{"compound": "rhombohedral La2Ni6Be11", "space_group": "R-3m", "method": "r2SCAN meta-GGA", "bulk modulus B [GPa]": 120}
{"compound": "hexagonal Rb3Fe2Cl9", "space_group": "P63mc", "method": "r2SCAN+U+rVV10", "calculated smallest direct band-gap energy Eg,dir [eV]": 2.21}
{"compound": "LiBeF3", "space_group": "P21/c", "method": "an optimally tuned hybrid (PBE-based)", "calculated lowest direct band gap minus fundamental band gap from the optimally tuned hybrid [eV]": 0.00, "tuned short-range exact-exchange admixture [%]": 49.3, "position variance ⟨r²⟩ − ⟨r⟩² of the tuning Wannier function [Å²]": 0.55}
{"compound": "orthorhombic CaFe4As2", "space_group": "Cmmm", "method": "r2SCAN meta-GGA", "maximum local moment m_max [Bohr magnetons]": 2.80, "magnetization [T]": 0.00, "magnitude of the spin polarization at the Fermi level [%]": 0.0, "FM stabilisation energy against the most favourable competing order [meV per magnetic atom]": -6}
{"compound": "monoclinic Y2MnCrO6", "space_group": "P21/c", "method": "r2SCAN+U", "V/N [Å3/atom]": 11}
{"compound": "tetragonal CsPbSn", "space_group": "I-4", "method": "HSE06 hybrid DFT", "calculated smallest direct band-gap energy Eg,dir [eV]": 0.87}
{"compound": "orthorhombic Na2CdO2", "space_group": "Ibam", "method": "DFT (PBE)", "heat of formation [eV/atom]": -1.2}
{"compound": "tetragonal NaTl2MnF6", "space_group": "I4/mmm", "method": "r2SCAN+U", "heat of formation [eV/atom]": -2.6}
{"compound": "scheelite-type AgReO4", "system": "gap: HSE06, wavelength: 1550, thickness: 500", "method": "r2SCAN with spin-orbit coupling, by independent particles and with the shift to HSE06's gap", "spread of the absorption onset energy E_onset between polarisations (with SOC) [eV]": 0.05, "α at 1550 nm with spin–orbit interaction [per μm]": 0.00, "ε∞ (IPA+SOC)": 4.73, "Abbe number including spin–orbit coupling": 18.5}
{"compound": "orthorhombic YCo2In", "space_group": "Pmma", "system": "spin polarization neglected", "method": "r2SCAN meta-GGA", "ρ_calc [g/cc]": 7.69, "cohesive energy (E_coh) [eV/atom]": 4.08, "total density of states (TDOS) at EF [per eV per atom]": 1.33}
{"compound": "monoclinic Cs2BiCl5", "space_group": "C2/m", "method": "HSE06 hybrid DFT", "calculated smallest direct band-gap energy Eg,dir [eV]": 4.66}
{"compound": "orthorhombic AgTe3I", "space_group": "Pmna", "method": "HSE06 hybrid DFT", "calculated bandgap [eV]": 1.6}
{"compound": "monoclinic Pt4Sb2Te2Cl", "space_group": "P2/m", "method": "r2SCAN meta-GGA", "heat of formation [eV/atom]": -0.4}
{"compound": "trigonal SrTiTeO6", "space_group": "P312", "method": "r2SCAN meta-GGA", "V/N [Å3/atom]": 14}
{"compound": "monoclinic LiAgCr2S4", "space_group": "Cm", "method": "r2SCAN meta-GGA", "maximum local moment m_max [Bohr magnetons]": 2.86, "magnetization [T]": 0.51}
{"compound": "monoclinic PbMgGe2O6", "space_group": "C2/c", "method": "r2SCAN+rVV10", "magnetic moment [Bohr magnetons per atom]": 0.0}